First-principles data

crystal & symmetry & system & method & result \\
\hline
orthorhombic YLaTe$_{6}$ & Amm2, no. 38 & - & r2SCAN+rVV10 & states at the Fermi level per eV per atom of its element (La 5d) 0.029; states at the Fermi level per eV per atom of its element (La 4f) 0.027; states at the Fermi level per eV per atom of its element (Y 4d) 0.036; states at the Fermi level per eV per atom of its element (Te 5s) 0.016; states at the Fermi level per eV per atom of its element (Te 5p) 0.23 \\
monoclinic Ga$_{3}$Cr$_{4}$Sc$_{2}$C$_{3}$ & C2/c, no. 15 & - & r²SCAN & states at the Fermi level 0.34 per eV per atom \\
tetragonal MgFrP & P4/nmm, no. 129 & - & HSE06 & theoretical band gap 1.90 eV \\
monoclinic CsCO$_{2}$N$_{5}$ & C2/c, no. 15 & - & r²SCAN & mean Bader basin volume (Cs) 37.9 Å³; mean Bader basin volume (C) 6.1 Å³; mean Bader basin volume (O) 15.8 Å³; mean Bader basin volume (N) 13.1 Å³ \\
triclinic C$_{12}$H$_{10}$Cl$_{2}$HgN$_{2}$ & P-1, no. 2 & - & r2SCAN+rVV10 & energy above hull 258 meV/atom; cohesive energy 4.85 eV/atom; density 2.52 g/cm³; formation energy with spin-orbit coupling -0.079 eV/atom \\
rhombohedral Ga$_{2}$BaSb$_{2}$O$_{7}$ & R32, no. 155 & - & r2SCAN + spin-orbit coupling & valence spin splitting 0.00 meV; conduction spin splitting 9 meV \\
monoclinic AuRbH$_{2}$F$_{8}$ & C2/m, no. 12 & - & r2SCAN+rVV10 & electron mass (along b) 4.4 m_e; electron mass (along a) 8.6 m_e \\
hexagonal SRO & P6$_{3}$mc, no. 186 & 99Ru Mössbauer resonance & r²SCAN & isomer shift against Ru metal (Ru) -0.22 mm/s; field gradient's asymmetry (Ru) 0.00 \\
suanite (magnesium pyroborate) & - & - & HSE06 & theoretical least direct gap 7.30 eV; theoretical band gap with spin-orbit coupling 7.25 eV \\
K3Sr2PaS6 & C2/m & - & r2SCAN+rVV10 & formation energy -2.02 eV/atom \\
monoclinic Nb$_{2}$CuTe$_{4}$ & Pm, no. 6 & - & r²SCAN & field gradient Vzz (Cu) -1.40 ×10²¹ V/m²; field gradient's asymmetry (Cu) 0.07; quadrupole coupling size (Cu) 7.46 MHz; highest NQR line (Cu) 3.73 MHz \\
monoclinic GaNiNa$_{2}$O$_{4}$ & P2/m, no. 10 & - & r2SCAN+U & electrons per atom (filled shells, Ni 3d) 8.1; band centre from the valence band top (filled shells, Ni 3d) -3.58 eV; electrons per atom (filled shells, Ga 4s) 0.5; band centre from the valence band top (filled shells, Ga 4s) -5.67 eV; electrons per atom (filled shells, Ga 4p) 0.7; band centre from the valence band top (filled shells, Ga 4p) -3.86 eV \\